Computed values

DFT (PBEsol) gives WC (tungsten carbide) (P-6m2) (structure type WC, tensile axis ∥ [10-11], other σ_ij = 0) a true stress at 13.8% tensile strain of 48.9 GPa and a true stress at 15% tensile strain of 47.2 GPa.

r²SCAN on HSE06 geometries gives the (Ti_Zr–Hf_Zr) defect complex in monoclinic zirconium dioxide (P2_1/c) (charge -1, spin 1/2, about C1 symmetry, nucleus: Ti with 7 O at 2.03 to 2.34 Å, part of the defect and with the most spin) (remark: not checked against measurements) a ⁴⁷Ti QCC of 58.9 MHz.

DFT (r2SCAN) gives an O atom (bonded to 2 Hf at 2.03 to 2.08 Å and 1 Zr at 2.20 Å; 4.2 Å from the defect's centre; 4.2 Å into the orthorhombic Hf0.5Zr0.5O2 from the electrode's outer plane that the polarization points towards) at Si on Zr's site (2.1 Å into the orthorhombic Hf0.5Zr0.5O2 from the electrode's outer plane that the polarization points towards) in a stack of TiN(111)–Hf0.5Zr0.5O2–TiN(111) sandwich structure with Hf0.5Zr0.5O2 in the orthorhombic phase (remark: one small model of the interface; includes a wider rearrangement of the stack; atoms move off their sites; the stack's own moments are left out) a Bader charge on O in the ground state of -1.34 e.

DFT (PBEsol) gives the band of the bend of OH bonded to In and Zn (the higher in wavenumber of 2 such; one mode per cell) at the reacting site before the step O-H* + AlMe3 → O-AlMe2* + CH4 on a-InGaZnO4 surface at a coverage of 6.9 OH/nm² (in-plane cell area of 1.2 nm²) (remark: not checked against measurements; one small patch, and a learned potential made the glass; rough, from few k-points) an IR band intensity per simulation cell (sum over both field directions parallel to the surface) of 69 km/mol.

LAK on r²SCAN geometries gives an O atom (bonded to 1 In and 2 Zn; 3.84 Å from the defect) at interstitial H (charge +1; as a hydroxyl; nearest metals In at 2.6 Å, In at 2.7 Å, In at 3.0 Å, In at 3.1 Å and In at 3.1 Å) in amorphous indium-zinc oxide (2:1 In:Zn) (remark: such values missed their lab check; a learned potential made the glass; includes a lasting rearrangement of the glass) an oxygen-17 quadrupolar coupling C_Q of 1.68 MHz.

DD-r²SCAN gives the (Si_Hf–Nb_Hf) defect complex in monoclinic hafnia (P2_1/c) (spin magnetic moments of 1 and 2 μB in charge states 0 and -1, respectively, metastable in charge state -1) (remark: the host also self-traps holes; such values missed their lab check) a vertical luminescence energy for valence-band hole capture, initial defect charge -1 of 4.41 eV and an optical ionization energy (vertical) for hole detrapping from charge 0 of 6.29 eV.

HSE06 on r²SCAN geometries gives an In atom (bonded to 5 O; to 4 O without the defect; 2.62 Å from the defect) at interstitial H (charge +1; as a hydroxyl; nearest metals Zn at 2.3 Å, Ga at 2.6 Å, In at 2.6 Å, In at 2.7 Å and Ga at 2.9 Å) in amorphous In-Ga-Zn oxide (In:Ga:Zn = 2:3:1) (remark: such values missed their lab check, which had only other elements; a learned potential made the glass) a ¹¹⁵In quadrupole coupling C_Q (eQV_zz/h) of -233 MHz.

optB88-vdW//rev-vdW-DF2 predicts that the reaction Sc(CH3NCH2)(N(CH3)2)2* → Sc(N(CH3)2)2* + CH3NCH2* on Sc/Si-terminated ScSi(010) (axes c < a < b) (remark: this method puts whole depositions too far uphill) has a reaction energy at infinite separation of the adsorbed species of 1.65 eV.